{"formula": "β-gallium oxide", "sg": "C2/m, #12", "case": "nearest-neighbor F_{O}–V_{Ga} pair, charge +1, spin 3/2, on the Ga site with 4 O at a mean 1.84 Å and the O site with 3 Ga at a mean 1.91 Å, about Cs symmetry, nucleus: Ga with 6 O at 1.91 to 2.12 Å, 4.51 Å from the atom with the most spin", "xc": "DD-PBE0 on HSE06 geometries", "remark": "the ground state is unsure", "nuclear quadrupole coupling constant (NQCC) of gallium-69 [MHz]": 12.5, "Voronoi atomic spin population ρ [electrons]": -0.006}
{"formula": "amorphous In-Ga-Zn oxide (In:Ga:Zn = 10:1:1)", "case": "In atom (bonded to 5 O at 2.08 to 2.20 Å), defect-free, quenched sample 2", "xc": "r2SCAN", "remark": "such values missed their lab check, which had only other elements; a learned potential made the glass", "indium-115 quadrupolar coupling C_Q [MHz]": 173, "electric field gradient asymmetry parameter": 0.68}
{"formula": "Hf₀.₅Zr₀.₅O₂:(Al,F) in the polar Pca2₁ phase, 12.5% cation-site Al and 6.25% anion-site F", "case": "fully relaxed, one Hf₁₄Zr₁₄Al₄O₆₀F₄ SQS, lowest unconstrained polarization switching pathway found for 32 f.u.", "xc": "r2SCAN+rVV10", "remark": "not checked against measurements; a more distorted form of the stress-free polar phase is lower", "ferroelectric switching energy barrier [meV per formula unit]": 40.9}
{"formula": "the reaction N2H4* → 2 NH2* on Ru(0001) precovered with 0.6 cymene per nm²", "case": "1.59 nm² cell, cymene: p-cymene", "xc": "rev-vdW-DF2", "remark": "not checked against measurements", "surface reaction energy ΔE, each adsorbate in its own cell [eV]": -1.78}
{"formula": "aqueous-phase reaction between NH₃ and Ge(OH)₂(SiH₃)₂ forming Ge(OH)₂(NH₂)(SiH₃) and SiH₄", "case": "1 M undissociated species in pure water, implicit solvent only", "xc": "ωB97M-V/SMD//B3LYP-D4", "remark": "checked against only a few measurements", "G(products) − G(reactants) at 25 °C [kJ mol⁻¹]": -13.7, "ΔE_elec of reaction [kJ mol⁻¹]": -6.6}
{"formula": "oxygen vacancy in amorphous mixed In–Ga oxide, metal ratio In:Ga = 1:2", "case": "model 4 (180 atoms/cell), Fermi level at EC, reservoir ½O₂", "xc": "HSE06 (relaxed in HSE06)", "remark": "a learned potential made the glass; not checked against measurements; corrected for the glass's own relaxation", "E_f + Em (lowest formation energy, long-range migration barrier), q = +2 [eV]": 3.77}
{"formula": "ordered In₀.₁₂₅Al₀.₈₇₅N", "sg": "Cm, #8", "case": "Na_{Al}, alloy with ordered site occupancy, 2a crystallographic site with 4 adjacent nitrogen atoms, 1.91 Å away on average, μi set to the energy per atom of each pure element", "xc": "r2SCAN with HSE06 band edges", "remark": "not converged with the cell's size; not checked against measurements", "midgap formation energy [eV]": 5.64, "defect charge state q (EF at midgap) [e]": -2}
{"formula": "zinc-blende aluminum arsenide", "sg": "F-43m, #216", "case": "V_{As}, charge +3, atom: As with 4 Al at 2.39 to 2.51 Å, 4.1 Å from the defect", "xc": "r2SCAN", "As Bader charge q (ground state) [e]": -1.99, "shift in the QTAIM atomic charge of As from its value in the defect-free crystal [e]": 0.00}
{"formula": "amorphous mixed oxide of indium, gallium and zinc in the atomic proportions 3:1:1", "case": "O atom (bonded to 3 In and 1 Zn; 3.87 Å from the defect) at an O vacancy holding two H (charge +2; as one H on metal and a hydroxyl; the missing O was bonded to 1 In and 3 Zn; nearest metals In at 2.0 Å, Zn at 2.1 Å, Zn at 2.3 Å, Zn at 2.8 Å and Zn at 3.1 Å)", "xc": "LAK on r2SCAN geometries", "remark": "such values missed their lab check; a learned potential made the glass", "¹⁷O C_Q [MHz]": -2.90}
{"formula": "Si(100)-(2×1), with one Cl on each dimer atom", "case": "reaction Cl* + SiHCl3 → H* + SiCl4, 1.18 nm² cell, gas at 10 Pa", "xc": "transition-state theory on ωB97M-V//r2SCAN+rVV10", "remark": "r2SCAN+rVV10 missed its lab check on sticking probabilities", "log10 of the site-normalized net reaction rate in s⁻¹ at 150 °C, with competing channels neglected": -22.0, "log10 of the site-normalized net reaction rate in s⁻¹ at 250 °C, with competing channels neglected": -17.8, "log10 of the site-normalized net reaction rate in s⁻¹ at 350 °C, with competing channels neglected": -15.0, "log10 of the site-normalized net reaction rate in s⁻¹ at 450 °C, with competing channels neglected": -12.9}
{"formula": "oxygen interstitial (O_i) in low-density amorphous InGaZnO₄, density 5.53 g/cc", "case": "at a site where it rests at charge 0 as a peroxide ion, with O bonded to Zn at 2.05 Å, Zn at 2.05 Å, Zn at 2.35 Å, and O bonded to Zn at 2.14 Å, In at 2.20 Å, In at 2.26 Å", "xc": "HSE06 (relaxed in HSE06)", "remark": "a learned potential made the glass; not checked against measurements, and a related check on crystals missed; one site in one model", "Ec − ε(-/0) [eV]": 0.81, "Ec − ε(2-/-) [eV]": 1.25, "ε(2-/0) − Ev [eV]": 1.62, "ε(-/0) − Ev [eV]": 1.84, "ε(2-/-) − Ev [eV]": 1.40}
{"formula": "a-WO₃ with 4.1 OH/nm² (W native oxide model)", "case": "reaction O-H* + MoCl5 → O-MoCl4* + HCl at a full inhibitor layer of butanethiol (bound by BuSH + OH* → C4H9S* + H2O; 4.1 per nm²), less one molecule per cell,, in-plane cell area 1.46 nm²", "xc": "r2SCAN+rVV10", "remark": "not checked against measurements; from a constrained structure, not a true saddle; one patch of a glass that a learned potential made; the constraint may raise the top; the true top may be higher", "saddle-point energy relative to the isolated reactants [eV]": 0.38, "activation energy Ea referenced to the adsorbed state [eV]": 1.72, "ETS(inhibited) − ETS(uninhibited), each at its best site [eV]": 0.58}